According to r²SCAN+rVV10, YGeS (space group P4/nmm, tetragonal) has a total magnetic moment per atom of 0.00 μB/atom.
According to DFT-r2SCAN, Cs3Tl(TeO3)2 (space group P3, trigonal) has a total magnetic moment per atom of 0.00 μB/atom.
According to DFT-r2SCAN, Sc2Pt3In (space group P-3m1, trigonal) has a total magnetic moment per atom of 0.00 μB/atom.
According to DFT-r2SCAN, Ba2RuH5 (space group I4mm, tetragonal) has a total magnetic moment per atom of 0.10 μB/atom.
According to DFT-r2SCAN, ScIr2P2 (space group P-3m1) has a total magnetic moment per atom of 0.00 μB/atom.
At the r²SCAN+rVV10 level, LiSiC (space group P-3m1, trigonal) shows a total magnetic moment per atom of 0.00 μB/atom.
At the r²SCAN+U level, Pb2FeVO6 (space group I4mm, tetragonal) shows a total magnetic moment per atom of 0.00 μB/atom.
At the DFT-r2SCAN level, Ba2Sr2Sb2O (space group I4/mmm, tetragonal) shows a total magnetic moment per atom of 0.00 μB/atom.
At the DFT-r2SCAN level, NaLi2CdTl2 (space group P4/mmm, tetragonal) shows a total magnetic moment per atom of 0.00 μB/atom.
At the DFT-r2SCAN level, NaZnSb (space group P4/nmm) shows a total magnetic moment per atom of 0.00 μB/atom.
At the DFT-r2SCAN level, Ba4MgAg2Pb (space group I4/mmm, tetragonal) shows a total magnetic moment per atom of 0.00 μB/atom.
According to DFT-r2SCAN, LiReO4 (lithium perrhenate) (space group C2/m, monoclinic) has a total magnetic moment per atom of 0.00 μB/atom.